Simulation summary

DFT-PBE run on CdZn2Se3 (space group #44), (010) slab, 12.5 Å slab finished: mean nearest-neighbour distance = 2.483 Å, film thickness t from the outermost nuclear positions = 10.98 Å, minimum atomic pair distance r_min = 2.429 Å